* Si dangling bond with three N back-bonds plus an added F atom near the interface between Si3N4 and GaN(1-100), d_int = 4.5 Å (in a-Si3N4, from interface #1): HISS (remark: one site in one model; the site was built around H, so may be tight; a lower structure may be missing; not checked against measurements) binding energy (positive if bound) relative to a free F atom (charge 0 before and after) 6.27 eV, binding energy (positive if bound) relative to a free F atom (Fermi level at the VBM of GaN) 2.68 eV, binding energy (positive if bound) relative to a free F atom (Fermi level at mid-gap of GaN) 4.70 eV, binding energy (positive if bound) relative to a free F atom (Fermi level at the CBM of GaN) 5.99 eV
* hydroxylated wurtzite ZnO(0001) (5.6 bridging OH/nm²), Cl atom (in Cl2Ga; bonded to Ga) of the adsorbed product of the step O-H* + GaCl3 → O-GaCl2* + HCl, adsorbate coverage of 0.92 per nm²: r2SCAN+rVV10 (remark: the slab has an unscreened polarization field; the product may have lower forms) bond length Cl-Ga 2.15 Å, height above the adsorbate-free surface's top heavy atom 3.4 Å
* anatase TiO2 in I41/amd, N on O's site next to Y on Ti's site, charge +1, spin 1/2, about Cs symmetry, nucleus: O with 3 Ti at 1.91 to 1.99 Å, 2.7 Å from the atom with the most spin, mean of 2 alike: r2SCAN on HSE06 geometries (remark: the sign means little, as η is near 1) quadrupole coupling eQVzz/h of ¹⁷O -0.77 MHz
* AlSb (F-43m) with Be on 1.56% of the Al sites (2.7×10²⁰ cm⁻³), periodic array of neutral dopants, at the undoped r2SCAN+rVV10 lattice, no spin-orbit coupling: r2SCAN meta-GGA (remark: not checked against measurements) shift of the valence band edge on doping (aligned at the host's cores) 0.042 eV, spectral weight kept by the valence band edge 98 %, share of the valence band edge on Be 0.4 %, shift of the conduction band edge on doping (aligned at the host's cores) 0.027 eV, spectral weight kept by the conduction band edge 100 %, share of the conduction band edge on Be 0.2 %
* amorphous Ga-Zn-O with Ga:Zn = 5:1, O atom (bonded to 3 Ga at 1.82 to 1.95 Å) (the higher in coupling of 2 such), sample 3, generated by quenching, no defect introduced: r2SCAN meta-GGA (remark: such values missed their lab check; a learned potential made the glass) quadrupole coupling C_Q of ¹⁷O 6.07 MHz, field-gradient asymmetry η 0.43
* TiO2:Mg (rutile, 1 Mg_Ti + 1 V_O in 8 f.u.), film orientation: (101), in-plane lattice: clamped to RuO2, space group: P1, configuration: lowest in energy found: DFT-LDA (remark: not checked against measurements; for one orientation of the dopants; the film keeps a shear from its dopants' order) strain imposed on the film's plane through the basal lattice constant (positive if tensile) -2.95 %, strain imposed on the film's plane through lattice constant c (positive if tensile) 4.24 %
* cubic aluminum arsenide, Ti atom occupying an Al lattice site (Ti_{Al}), total magnetic moment 0 μB for q = +1 and 1 μB for q = 0: DD-r2SCAN (remark: such values missed their lab check) emission width at 0 K (electron capture at charge +1) 0.17 eV, emission width at 0 K (hole capture at charge 0) 0.17 eV
* cubic Y2O3 in Ia-3, Ni on Y's site, charge 0, spin 1/2, on the Y site with 6 O at a mean 2.28 Å, about Ci symmetry, nucleus: Ni with 4 O at 2.00 Å, part of the defect and with the most spin: PBEsol on HSE06 geometries (remark: transition-metal guests' couplings missed their lab check; much of the isotropic part may be the PAW potential's error; the orbital term is left out, and may be large) isotropic ⁶¹Ni hyperfine coupling a 4.33 MHz